Calculated properties

hexagonal La$_2$O$_3$ in No. 164, vacancy–silicon defect pair (V$_{\mathrm{O}}$–Si$_{\mathrm{La}}$), defect charge 0, S = 1/2, O position (4 × La, d$_{avg}$ = 2.39 Å), ~Cs point symmetry by r2SCAN on HSE06 geometries (remark: this charge is never the stable one) → net spin on all the La atoms 0.64 electrons, net spin on all the O atoms 0.34 electrons, net spin on all the Si atoms 0.01 electrons
monoclinic ZrO$_2$ in No. 14, titanium–lanthanum defect pair (Ti$_{\mathrm{Zr}}$–La$_{\mathrm{Zr}}$), q = 0, S = 1/2, approximately C1 symmetry by r2SCAN on HSE06 geometries (remark: a lower, rearranged state exists) → net spin on all the La atoms 0.01 electrons, net spin on all the O atoms 1.03 electrons, net spin on all the Ti atoms -0.01 electrons, net spin on all the Zr atoms -0.03 electrons